Computed values

We ran DFT (PBE) on tetragonal Ba3TiO5 (I4/mcm) and found that its mean atomic volume is 18.3 Å³/atom.